First-principles data

At the PBEsol at r2SCAN's lattice level, the Al_Ga defect in GaN (charge 0, C3v symmetry, local vibrational mode: the highest of 2, 2-fold degenerate, in a phonon gap) (remark: its lab check passed, but had no case like this) shows a harmonic wavenumber ν̃ of 382 cm⁻¹.

At the PBEsol ΔSCF on r2SCAN+rVV10 geometries level, a Cl atom (bonded to Hf; accepting 2 H bonds from O) of intact adsorbed HfCl4 on hydroxylated monoclinic (-111) HfO2 with surface densities of 2.3 × 10¹⁴ cm⁻² terminal OH, 2.3 × 10¹⁴ cm⁻² bridging OH and 2.3 × 10¹⁴ cm⁻² H2O (areal coverage of 0.76 per square nanometer) (remark: its lab check passed, but had no case like this; a bond of the surface opens) shows a Cl 2p3/2 core-level binding energy (CLBE, from the surface's pre-adsorption vacuum level, aligned to one measured peak) of 203.62 eV.

According to DFT (r2SCAN), a self-supporting film (orientation (010), thickness 3.16 nm) of HfSi2 [Cmcm] (21 atomic layers, Si termination top and bottom, bulk-truncated d_12(Si–Hf) = 2.10 Å) (remark: not checked against measurements) has a formation energy per atom relative to the bulk compound at 0 K (chemical potential of excess atoms taken from silicon in the diamond structure) of 0.125 eV atom⁻¹ and a surface energy per nominal area at 0 K (excess atoms referenced to diamond-cubic Si) of 1.96 J m⁻².

According to HSE06 on r2SCAN geometries, an O atom (bonded to 2 In and 1 Zn at 1.93 to 2.09 Å) in amorphous InGaZnO4 generated with a cooling rate of 3 K/ps (pristine structure from quench run 6) (remark: such values missed their lab check; a learned potential made the glass) has an oxygen-17 quadrupolar coupling C_Q of 4.19 MHz.

At the rev-vdW-DF2 level, NH-precovered Mo(110) (10.7 NH per nm²) with adsorbed MoOF4 (supercell area of 1.12 nm²) (remark: this method missed its lab check on clean surfaces) shows an adsorption energy E_ads (negative = bound) of -2.54 eV.

At the harmonic transition-state theory on optB88-vdW//rev-vdW-DF2 level, CHNH2* dissociating to CHNH* + H* on Al/Cu-terminated θ-CuAl2(101) (remark: the same calculation in rev-vdW-DF2 missed its lab check on barriers) shows a log10 k_fwd (s⁻¹) at 200 °C of 4.0, a log10 k_fwd (s⁻¹) at 300 °C of 5.6, a log10 k_fwd (s⁻¹) at 400 °C of 6.8 and a log10(k_rev/s⁻¹) at 300 °C, per site at unit coverages of 2.3.

At the DFT (r2SCAN) level, Ni on Si's site in HfSiO4 [I41/amd] shows a Bader charge of the Ni atom in charge state -1 of 1.52 e, a Bader charge of the Ni atom in charge state -2 of 1.26 e, a Bader charge of the Ni atom in charge state -3 of 0.85 e and a Bader charge of the Ni atom in charge state -4 of 0.35 e.

According to ωB97M-V/C-PCM//B3LYP-D4, the aqueous cleavage of the Ge-Si bond of GeH(OH)2-SiH3 (a cluster model of SiGe) by HF2⁻ with NH4⁺ (3 further explicit waters, etchant at 1 mol/L, its parts already together, associative path) (remark: this method missed its lab check) has a reactant-complex free energy at 25 °C, referenced to the free reactants of 16.1 kJ/mol, a Gibbs free energy of the first intermediate (adduct) relative to the separated reactants at 25 °C of 28.0 kJ/mol, a Gibbs energy at 25 °C of the second transition state, where the germanium–silicon bond breaks, referenced to infinitely separated reactants of 152.4 kJ/mol, a Gibbs free energy of the second intermediate (bond cleaved, new group on the central atom) relative to the separated reactants at 25 °C of 141.0 kJ/mol, a ΔG(separated reactants → TS3) at 25 °C with 2 H transfers in TS3 of 149.3 kJ/mol and a free energy of the product complex with respect to the isolated reactants at 25 °C of -34.7 kJ/mol.

At the DFT (r2SCAN) level, Al substituting for Co at the coincidence interface of B20 CoSi(001) with N-terminated TiN(111) (one solute atom per 1.15 nm², matched at 6:15 surface cells, rotated by 0°, TiN strained by 1.5% and -2.4%) (remark: not checked against measurements; an idealized interface, with no sites tried inside the TiN; r2SCAN probably overstates its magnetism; may not be fully relaxed; the host has moments that may be an artifact; the interface was relaxed in a higher electronic state; the solute relaxes over 1 Å off that site) shows an E_seg at the most stable segregation site, relative to a substitutional site in bulk CoSi (negative if bound) of -2.12 eV.

At the optB88-vdW//rev-vdW-DF2 level, the surface reaction Si2H6(ads) → 2 SiH3(ads) on Si-terminated tetragonal MoSi2(112) with 5.6 I per nm² coadsorbed (supercell area of 1.24 nm²) (remark: the same calculation in rev-vdW-DF2 missed its lab check on clean surfaces' barriers; the barrier may be far too high, as the path may not begin at the reactant's lowest pose; the surface itself rearranges; the layer rearranges into a higher form than its reference, and a lower one may exist; the search may have missed a lower arrangement of the layer) shows a transition-state energy referenced to the vapor-phase reactant of 1.47 eV and a transition-state energy relative to that on the clean surface, both referenced to the gas phase of 1.27 eV.

At the DFT (PBEsol) level, a cluster of 4 Sb atoms on a 4H-SiC(0001) surface whose top-layer Si atoms are each terminated by a single H (lowest-energy structure found, unreacted with the surface) (remark: the same calculation in r2SCAN+rVV10 missed its lab check; rests on an intact structure that is metastable against reacting with the surface) shows an energy gain per atom on clustering of isolated adatoms (positive if clustering is favorable) of 2.59 eV and an energy to remove one atom from the cluster as an isolated adatom of 4.29 eV.

According to HSE06-D3(BJ)//r2SCAN+rVV10, the reaction Sn(OCH3)2* + F* + Si(CH3)3(OCH3)(g) → Sn(OCH3)3* + SiF(CH3)3(g) at a top Sn atom (originally bonded to 6 F) on SnF4(001) surface (1.65 nm² supercell) (remark: not checked against measurements) has a ΔE of ligand uptake of -0.28 eV.

According to DFT (r2SCAN), GaN (P63mc) with Ca on 6.25% of the Ga sites (2.7×10²¹ cm⁻³) (periodic array of neutral dopants, at the undoped r2SCAN lattice, no spin-orbit coupling) (remark: not checked against measurements) has a magnetic moment per impurity atom of 1 Bohr magnetons, a Ca local moment of 0.06 Bohr magnetons and a local magnetic moment on the neighbors of Ca of 0.68 Bohr magnetons.

At the one-shot HSE06 on r2SCAN+rVV10 orbitals and geometries level, a free-standing 4-cation-layer film of hexagonal P-3m1 La2O3 with (0001) faces (indexed on a 3.9 × 3.9 × 6.1 Å cell, 2×2 supercell, 1 O per face each replaced by 2 F, per 53 Å² cell) (remark: not checked against measurements; it may have no barrier to the lower form; only metastable; the k-mesh can miss a band edge) shows a depth of the valence band maximum below the higher of the two surface vacuum levels of 6.46 eV, an E_vac − E_VBM at the surface with the lower E_vac of 6.39 eV, an EA (higher-vacuum-level surface) of 1.32 eV, an electron affinity (E_vac − E_C), lower-E_vac surface of 1.25 eV and a calculated electronic band gap (counting any surface states) of 5.14 eV.

At the r2SCAN+rVV10 level, a short-circuited Rh(111)/Hf0.5Zr0.5O2(111)/Rh(111) capacitor with the film in the ferroelectric Pca2_1 phase (6 cation planes thick, ordered alloy, fcc Rh strained to fit the film, abrupt single-domain model, polarization counted from cubic fluorite, with 1/2 N added for each outermost cation at its top interface, polarized away from the top interface) (remark: not checked against measurements) shows a shift in the top-electrode electron injection barrier, referenced to the stoichiometric interface of 0.60 eV.

At the RPBE on r2SCAN geometries level, Be in solid solution in Ti [P63/mmc] (remark: the same calculation in r2SCAN missed its lab check on differences between solutes) shows a Q_vac (equilibrium, from the most stable site) of 3.01 eV.

According to PBE0-D3(BJ)//ωB97X-D3(BJ), the gas-phase ligand exchange Cu(P(CH3)3)(acac) + Si2H6 → CuH(P(CH3)3) + CH3C(O)CHC(CH3)OSiH2SiH3 (acac: acetylacetonate) (remark: not checked against measurements) has an enthalpy of reaction at 298 K of 91.2 kJ/mol.

According to DFT (r2SCAN), an In atom (bonded to 6 O; to 5 O without the defect; 3.46 Å from the defect) at interstitial H (charge -1; as H on metal; nearest metals Zn at 1.6 Å, Zn at 2.4 Å, In at 2.7 Å, In at 3.3 Å and In at 3.4 Å) in a-In-Zn-O (cation ratio In:Zn = 2:1) (remark: not checked against measurements; a learned potential made the glass; usually not the lowest form at this charge; without the cell's charged background, about 0.2 eV higher per unit of positive charge; with the core hole its sign may differ) has an initial-state chemical shift of the In 1s binding energy from its mean in the defect-free film of -0.18 eV and an initial-state In 1s core-level binding energy shift relative to the same atom in the defect-free structure of -0.24 eV.

At the rev-vdW-DF2//r2SCAN+rVV10 level, the reaction B(C2H5)3(g) → B(C2H5)2* + C2H5* (dissociative adsorption; B(C2H5)2 goes to the N rest atom and C2H5 to the Al adatom) at an adatom and the nearest rest atom (bare Al and bare N) on clean AlN(000-1)-(2×2) surface with Al adatoms (1.00 nm² supercell) (remark: r2SCAN+rVV10 missed its lab check on barriers) shows an activation barrier relative to the adsorbed state of 0.47 eV, a relative energy of the transition state (zero = separated reactants) of -0.88 eV, a ΔE‡_rev of 1.90 eV and an overall activation energy, largest rise from any state to a later one of 0.47 eV.

At the DD-r2SCAN level, the Sb_In defect in InP (global-minimum configuration found for each charge state) shows an elastic dipole P at charge 0, with P_ij = P δ_ij (positive for expansion of the host) of 5.4 eV.

According to r2SCAN-D4//ωB97X-D3(BJ), the gas-phase dissociative ionization e⁻ + VCpF → VCp + F⁺ + 2 e⁻ (remark: not checked against measurements) has a thermochemical onset at 0 K of 24.22 eV.

According to r2SCAN+rVV10, Pt(MeCp)Me3 adsorbed on bare In0.5Ga0.5As(110) (adsorbed without dissociation, 0.69/nm²) (remark: partly dissociated, with a bond stretched by over 18%; the alloy is an ordered stand-in) has a deformation energy of the surface of 0.61 eV, a molecular deformation energy on adsorption of 2.39 eV, an interaction energy of the deformed adsorbate and surface of -4.03 eV and a nonlocal vdW term of the adsorption energy of -0.61 eV.

At the DFT (r2SCAN) level, a Zn atom (bonded to 4 O at 1.96 to 2.09 Å) in amorphous indium gallium zinc oxide with an atomic ratio of In:Ga:Zn = 1:3:6 (pristine structure from quench run 6) (remark: such values missed their lab check; a learned potential made the glass) shows a ⁶⁷Zn NQCC (C_Q) of 47.2 MHz and a η (EFG) of 0.31.

According to LAK with a full core hole on r2SCAN geometries, an O atom (neighbours Zn at 1.97 Å (which has 4 O), Zn at 2.04 Å (4 O), Zn at 2.11 Å (4 O), In at 2.11 Å (5 O)) in a-In-Zn-O (cation ratio In:Zn = 1:5) (defect-free, melt-quenched sample 2, broadened by 1 eV, energy scale aligned to the experimental peak of ZnO) (remark: such values missed their lab check; a learned potential made the glass) has an O K-edge XANES onset energy at σ = 0.25 Mb of 531.90 eV, an O K-edge absorption centroid position in the 528–548 eV window of 538.37 eV, an O K-edge XAS peak position (1st of 3 peaks) of 534.0 eV, an O K-edge XAS peak position (peak 2 of 3) of 537.0 eV and an energy of the 3rd of 3 peaks in the O K-edge XAS spectrum of 547.1 eV.

According to LAK on r2SCAN geometries, Si3Ge:Ti (P-4m2, [Ti] = 7.5×10²⁰ cm⁻³, 6.25% of Ge sites) (ordered alloy, periodically repeated neutral dopants, lattice constants fixed at the undoped r2SCAN values, no SOC) (remark: not checked against measurements; the conduction band edge is ill-defined) has a change in energy on doping of the lowest level arising from the conduction band edge splitting of -0.202 eV, an unfolded spectral weight of the lowest component of the split conduction band minimum of 39 %, a change in energy on doping of the second-lowest level arising from the conduction band edge splitting of 0.254 eV and a fraction of conduction-band-edge spectral weight in the second lowest of the split levels of 47 %.

At the HSE06 on r2SCAN geometries level, an O atom (bonded to 3 Ga; to 2 Ga and 1 Zn without the defect; 2.55 Å from the defect) at interstitial H (charge -1; as H on metal; nearest metals Ga at 1.6 Å, Ga at 2.1 Å, Ga at 2.5 Å, Ga at 3.0 Å and Ga at 3.7 Å) in a-Ga-Zn-O (cation ratio Ga:Zn = 5:1) (remark: such values missed their lab check; a learned potential made the glass; usually not the lowest form at this charge; includes a lasting rearrangement of the glass) shows an oxygen-17 quadrupolar coupling C_Q of 3.79 MHz.

At the hybrid DFT (HSE06) level, an Al_Si-C_N pair in beta-Si3N4 [P63/m] (global-minimum configuration found for each charge state) (remark: the pair may not be bound; its two charges lie on unlike sites or axes; not checked against measurements) shows a transition level ε(0/1-) measured from the VBM of 1.96 eV, a pressure derivative of the (0/-1) level position above the valence-band maximum of 20 meV/GPa and a pressure dependence of the (0/-1) level depth below E_C, d(E_C − E_T)/dP of -6 meV/GPa.

According to rev-vdW-DF2, the reaction Ir(cod)(Cp)* → Ir(cod)* + (Cp)* on Ir(111) precovered with 7.4 O per nm² (1.61 nm² cell, cod: 1,5-cyclooctadiene) (remark: this method missed its lab check on clean surfaces' barriers; DFT didn't follow the whole path) has an E_TS − E_IS, with the adsorbed reactant as initial state of 1.79 eV.

According to DFT (r2SCAN), an O atom (bonded to 2 Ga and 1 Zn; 3.94 Å from the defect) at an O vacancy holding one H (charge -1; as H on metal; the missing O was bonded to 1 In and 2 Ga; nearest metals In at 1.7 Å, Ga at 1.9 Å, Ga at 1.9 Å, Ga at 3.2 Å and Ga at 3.6 Å) in amorphous indium gallium zinc oxide with an atomic ratio of In:Ga:Zn = 1:4:1 (remark: not checked against measurements; a learned potential made the glass; metals trap two of the electrons, and in HSE06 such forms are almost never as stable as charge +1; without the cell's charged background, about 0.2 eV higher per unit of positive charge; with the core hole its sign may differ) has an initial-state chemical shift of the O 1s binding energy from its mean in the defect-free film of -0.36 eV and an initial-state O 1s core-level binding energy shift relative to the same atom in the defect-free structure of -0.21 eV.

According to r2SCAN+rVV10, a C atom (bonded to 3 H and N) of intact adsorbed HNEtMe on bare CoSi2(111), ending in a Si-Co-Si trilayer (coverage 0.91 per nm²) has a d_C-H of 1.09 angstrom, a d_C-N of 1.49 angstrom and a height relative to the topmost heavy atom of the surface before adsorption of 2.6 angstrom.

According to r2SCAN + one-dimensional multiphonon theory with HSE06 coupling, the Ti_Al defect in AlAs (spin magnetic moments of 0 and 1 μB in charge states +1 and 0, respectively) (remark: other routes probably dominate; such values missed their lab check badly, and real capture can be far faster) has a σ_p(T = 300 K) for direct multiphonon capture of a hole at a defect of charge 0 of 1e-23 cm².

According to r2SCAN+rVV10, an isolated Ta adatom on strained Ru(0001) (in-plane ε_xx = ε_yy = −1.5%) (remark: not checked against measurements) has a minimum activation energy for surface diffusion by hopping of 0.541 eV.